First-principles data

the gas-phase dissociation tmeda⁺ → (CH3)2NCHCH2N(CH3)2 + H⁺, parent molecule: tetramethylethylenediamine / ωB97M-V//ωB97X-D3(BJ) (remark: not checked against measurements) / energy change on dissociation at 0 K: 10.02 eV
the gas-phase dissociation GeCl3(OiPr)⁺ → GeCl3⁺ + OiPr / ωB97M-V//ωB97X-D3(BJ) (remark: not checked against measurements; the ion is at best metastable) / energy change on dissociation at 0 K: 2.32 eV
gas-phase dissociation SiH(OMe)⁻ → SiH + OCH3⁻ / ωB97M-V//ωB97X-D3(BJ) (remark: not checked against measurements) / energy change on dissociation at 0 K: 3.47 eV
the gas-phase dissociation TaCl4(OSiH3)⁻ → TaCl3(OSiH3) + Cl⁻ / ωB97M-V//ωB97X-D3(BJ) (remark: not checked against measurements) / energy change on dissociation at 0 K: 2.63 eV